Computed values

Sr2SnGe3P6O24 in Cc, monoclinic was studied in r²SCANh, where its calculated E_gap equals 5.81 eV.
Zn2AsBr in I-42d was studied in HSE06, where its calculated E_gap equals 2.20 eV.
MoFeSi in Pnma was studied in HSE06, where its calculated E_gap equals 0.00 eV.
GaInCs2TeS3 in Cm, monoclinic was studied in HSE06, where its calculated E_gap equals 3.36 eV.
Within HSE06, HgCd3O4 in Pmn21 is found to have a calculated E_gap of 0.60 eV.
Within HSE06, Lu2SrSe4 in Pnma, orthorhombic is found to have a calculated E_gap of 2.24 eV.
Li2GaRhTi2O8 in P212121 was studied in r²SCAN+U, where its calculated E_gap equals 2.38 eV.
Within HSE06, Be3MgTe4 in Pmn2_1, orthorhombic is found to have a calculated E_gap of 3.01 eV.
Within HSE06, CoSiTe in P2_1/c, monoclinic is found to have a calculated E_gap of 0.93 eV.
Within r²SCAN+rVV10, AlGe3Te5 in P3m1, trigonal (spin-unpolarized) is found to have a calculated E_gap of 0.00 eV.
Within HSE06, GaAc2N3 in P2_1/c, monoclinic is found to have a calculated E_gap of 2.48 eV.
Cs12SiTe3F10 in Im-3m, cubic was studied in HSE06, where its calculated E_gap equals 3.24 eV.
Within r²SCAN+rVV10, SnBe3Hg4Te8 in P-4, tetragonal is found to have a calculated E_gap of 0.15 eV.
Within r²SCAN+rVV10, AgCs5I4 in P4/m, tetragonal is found to have a calculated E_gap of 1.82 eV.
Within HSE06, SrTl2O2 in P6_3/mmc, hexagonal is found to have a calculated E_gap of 2.26 eV.
MgAg2O4 in I4_1/a, tetragonal was studied in HSE06, where its calculated E_gap equals 2.37 eV.
Within HSE06, BeAlO3H in R3m, rhombohedral is found to have a calculated E_gap of 8.38 eV.
SrCe2O4 in Cmcm was studied in HSE06, where its calculated E_gap equals 1.56 eV.
Sn2RaO5 in C2/c, monoclinic was studied in HSE06, where its calculated E_gap equals 4.04 eV.
Within HSE06, In2PtTe2Se2 in P-3m1, trigonal is found to have a calculated E_gap of 0.80 eV.
Within HSE06, wurtzite boron phosphide is found to have a calculated E_gap of 1.70 eV. In the lab, BP (phase not stated) shows a band gap of 2.1 eV (approximate value).
Within an optimally tuned hybrid with spin-orbit coupling, Li4GeSe4 in Pnma, orthorhombic is found to have a calculated E_gap of 3.32 eV.
Within HSE06+D3, CsK2Sb in P-3m1 is found to have a calculated E_gap of 1.06 eV. In experiments on CsK2Sb (Fm-3m), the band gap is 1.0 eV.
Within r2SCAN, W5Ge3 in I-4m2 is found to have a calculated E_gap of 0.00 eV.
Within HSE06, AlK4Se3 in C2/m, monoclinic is found to have a calculated E_gap of 2.60 eV.
Within r2SCAN, Ni2Pt2Zn3Ge in P4/mmm is found to have a calculated E_gap of 0.00 eV.
Within an optimally tuned hybrid with spin-orbit coupling, LiSr3AlSb2Se2 in P2/m is found to have a calculated E_gap of 1.27 eV.
AlMg3CaO4N in R3m, rhombohedral was studied in r2SCAN, where its calculated E_gap equals 3.05 eV.
Within r²SCAN+rVV10, KNa2Te in R3m is found to have a calculated E_gap of 0.00 eV.
Within r²SCAN+U, CaFe2P2O9H in Pbam, orthorhombic is found to have a calculated E_gap of 0.65 eV.
BiCaN in Cmcm, orthorhombic was studied in r²SCAN+rVV10, where its calculated E_gap equals 0.00 eV.
Within HSE06, LiCa3SiS3 in I-43m is found to have a calculated E_gap of 2.08 eV.